crystal; space group; system; functional; remark; result
RuNiCu; I4mm; -; r²SCAN; -; cell volume per atom 12 Å³ per atom
TaNb4; I4/m, No. 87; -; GGA-PBEsol; -; cell volume per atom 18 Å³ per atom
Sr2K2NiO2S2; I4/mmm, No. 139; using the Sr2K2NiO2Se2 cell parameters; PBEsol+U; -; maximum atom-resolved spin moment 1.781 μB
TiW2TaSi4; Pmm2; -; PET-OMat-S (machine-learned potential); without LO-TO splitting; ω_max(Γ) 409 cm-1
PdPtGe; P63mc; -; PET-OMat-S (machine-learned potential); -; cell volume per atom 16 Å³ per atom
PtSe2; Fd-3m; -; GGA-PBEsol; -; theoretical minimum direct band gap 0.890 eV
PbSi3; P-6m2, No. 187; -; HSE; without LO-TO splitting; ω_max(Γ) 467 cm-1
Zn2WMoN4; P-6m2, No. 187; -; MACE-MPA-0 (machine-learned potential); -; formation energy from the elements -0.2 eV atom⁻¹
ScGe2SbSeS4; Cm, No. 8; -; GGA-PBEsol; -; "harmonic mean of the directional hole effective masses 0.214 m_0; highest phonon frequency at q = 0 for the cell used in the calculation 286.9 cm-1"
ScNbO4; C2/m, No. 12; -; LC-ωPBE; -; cell volume per atom 14 Å³ per atom
GdAgTe2; P-421m, No. 113; -; r²SCAN; -; conduction-band effective mass 0.47 m_0
RbGaH4; F-43m, No. 216; +1% (111) biaxial strain; SevenNet-l3i5+D3(BJ) (machine-learned potential); -; cell volume per atom 17 Å³ per atom